Compound; System; Method; Mean bond length from In to Cl [Å]; Mean bond length from In to water [Å]; Number of hydrogen bonds donated to the outer waters; Number of hydrogen bonds accepted from the outer waters
aqueous species InCl4(H2O)2⁻; six-coordinate octahedral, total spin 0; B3LYP-D4/C-PCM with 12 explicit outer waters; 2.538; 2.259; 4; 8